DFT results

[r2SCAN meta-GGA] tetragonal Ag₂GaBO₄ (I4̄): rms displacement at 298 K (Ag, c) = 0.135 Å, rms displacement at 298 K (Ag, perpendicular to c) = 0.111 Å, rms displacement at 298 K (Ga, c) = 0.082 Å, rms displacement at 298 K (Ga, perpendicular to c) = 0.077 Å, rms displacement at 298 K (B, c) = 0.085 Å, rms displacement at 298 K (B, perpendicular to c) = 0.080 Å
[r2SCAN meta-GGA] orthorhombic GaCrS₃ (Pnma), at 600 K: frequency below which heat is carried in 100 nm grains (50%) = 79 cm-1, frequency below which heat is carried in 100 nm grains (90%) = 157 cm-1
[r2SCAN meta-GGA] monoclinic CaCu(SeO₃)₂ (calcium copper selenite) (C2/c), at 600 K: median speed (heat carriers along the best direction) = 1.9 km/s, median lifetime (heat carriers along the best direction) = 1.9 ps
[r²SCAN + SOC] Sr2ZnSbN (P21/m), electrons (remark: The undoped crystal's own electrons and holes change the coefficient by 10 μV/K or more up to 10¹⁸ per cm³ at 600 K and up to 10¹⁹ at 900 K, and the second set's often at heavier doping and lower temperature too. Those values, of which some even have their sign reversed, hang on the gap, and on giving electrons and holes the same relaxation time. r2SCAN usually makes a gap too narrow. HSE06 gives these bands a gap of 1.00 eV): Seebeck coefficient at 300 K (doping 1e+18 per cm³) = -584 μV/K, Seebeck coefficient at 300 K (doping 1e+19 per cm³) = -387 μV/K, Seebeck coefficient at 300 K (doping 1e+20 per cm³) = -198 μV/K, Seebeck coefficient at 300 K (doping 1e+21 per cm³) = -56 μV/K